{"compound": "Si(111) with one F bonded to every outermost Si atom", "system": "etch step (*Si)3Si• + CH3Cl(g) → (*Si)3SiCl + CH3(g) (the dangling bond taking Cl from CH3Cl), 1.15 nm² surface cell", "method": "HSE06-D3(BJ)//r2SCAN+rVV10", "remark": "this method missed its lab check on barriers; semilocal DFT tends to lower or remove radicals' barriers", "Ea from the adsorbed state [eV]": 0.40, "apparent activation barrier relative to the separated reactants [eV]": 0.05, "reverse barrier from the adsorbed products [eV]": 0.56, "overall energy barrier, desorption included (largest energy rise from any state to any later state) [eV]": 0.40}
{"compound": "α-cristobalite SiO2(101) at a surface fluorine density of 4.9 nm⁻²", "system": "etch step (*O)3SiF + CF3(g) → (*O)2SiF• + *OCF3 (CF3• breaking the Si-O back bond, from the O side), 1.63 nm² surface cell", "method": "ωB97M-V//r2SCAN+rVV10 with a CCSD(T) cluster correction", "remark": "this method missed its lab check on barriers; semilocal DFT tends to lower or remove radicals' barriers", "Ea from the adsorbed state [eV]": 3.56, "apparent activation barrier relative to the separated reactants [eV]": 3.37, "overall activation energy, taken as the largest climb from any state to a later one [eV]": 3.56}